DFT results

1. Bi2WO6 [P42/mnm], N_O center (2-fold site), 1 in 24: r2SCAN unit-cell parameter a 5.012 Å, cell length c 10.38 Å, mean dopant–nearest-neighbour distance 1.833 Å, change in cell volume per atom -0.638 %
2. Pd3AuSn, thin (001)-oriented layer, about 9 Å thick (on the ordered crystal's own axes), with In for the outermost Sn: r2SCAN WF 4.87 eV
3. ordered Mg0.25Cd0.5Zn0.25Te0.25S0.75 [Cm]: PET-OMAD-S (machine-learned potential) shear sound speed (polycrystalline) 2.014 km s⁻¹, ΘD (elastic) 231.1 K
4. Ta3TiVC5 [R3m], Hf_Ta center (site 3 of 3), 1 in 12: PET-OMAD-S (machine-learned potential) substitution energy -0.65 eV